Computed values

Task: estimate the r2SCAN meta-GGA result for Sc3Cu5 (P4/mmm).
Answer: mean formation energy of a set of vacancies 1.39 eV

Q: What does r2SCAN+rVV10 give for CaLaAsTe (F-43m)?
A: The calculated direct band gap is 0.88 eV.